Simulation summary

| Formula | System | Method | Remark | Result |
|---|---|---|---|---|
| wurtzite GaN with Mg on 16.7% of the cation sites and Hf on 16.7% of the cation sites | stress-free, one quasi-random Ga32Mg8Hf8N48 cell, uniform polarization reversal through the layered hexagonal structure | HSE06 on r2SCAN+rVV10 geometries | - | computed energy band gap (at the transition state) 2.58 eV |
| aqueous [Sb(OH)3] | trigonal pyramidal, singlet | ωB97M-V/SMD//B3LYP-D4 with no outer waters | - | smallest Sb–O(hydroxide) Wiberg bond index (WBI) 0.69; max Wiberg BO for Sb–hydroxo bonds 0.71 |
| hydrogen interstitial defect in amorphous In-Ga-Zn oxide of metal composition In:Ga:Zn = 3:1:2 | Δμ = 0 relative to ½H₂, E_F = CBM, sample 2 with 168 atoms | r²SCAN | a learned potential made the glass; not checked against measurements; includes a lasting rearrangement of the glass | formation energy of a hydroxyl with two nearby trapped electrons at the most stable site in charge state -1 0.45 eV |
| organosilicate glass (SiCOH) with CH3/Si = 2/3 (Si₂₇C₁₈O₄₅H₅₄ model) | reaction Si-O + HBr → Si-Br + H-O of one molecule with one Si-O bond, lowest among the bonds of this kind examined | rev-vdW-DF2 on r2SCAN+rVV10 geometries | the same calculation in r2SCAN+rVV10 missed its lab check on reaction energies; the glass is a bond-switching model | reaction energy relative to the gas-phase molecule and the pristine glass (negative = exothermic) -0.18 eV |